Computed values

1. tetragonal Zr5Cu4Zn (space group P4/mmm): DFT-r2SCAN electrons per atom (filled shells, Zr 4d) 3.3, band centre from the Fermi level (filled shells, Zr 4d) -1.91 eV, electrons per atom (filled shells, Cu 3d) 9.6, band centre from the Fermi level (filled shells, Cu 3d) -3.33 eV, electrons per atom (filled shells, Zn 3d) 9.9, band centre from the Fermi level (filled shells, Zn 3d) -7.25 eV